Calculated properties

HSE06 gives the Ru₃Co₂Ni₂(0 1 0) surface (Cm, No. 8) (3.9 Å thick film) (remark: doubtful: the run may have ended in a false, metastable or unconverged electronic or spin state) a total magnetic moment per atom of 1.42 μB per atom.

r2SCAN gives the P(B) defect in AlB2-type ScB₂ (1 out of 16) a density of states within about 0.4 eV of the Fermi energy of 0.268 states/eV per atom.

r2SCAN gives Sc₃As₂Se (C2/c, No. 15) an a-axis lattice constant of 6.719 angstrom, a cell length b of 11.61 angstrom, a c of 6.705 angstrom, a theoretical density of 4.901 g/cm³, a nearest-neighbor distance averaged over all atoms of 2.706 angstrom and an angle between the a and c axes of the conventional cell of 109.5 deg.

HSE06 gives the Mg₂Pd(1 0 0) surface (I4/mcm, No. 140) (9.5 Å thick film) a theoretical electronic band gap of 0.00 eV.